Simulation summary

* β-Si3N4(0001) with 6.0 NH2 and 6.0 NH per nm², reaction N-H* + Ta(NtBu)(NEt2)3 → N-Ta(NtBu)(NEt2)2* + HNEt2 (first ligand exchange), 1.50 nm² cell: r2SCAN+rVV10 length of the new Ta-N bond in the product 2.01 Å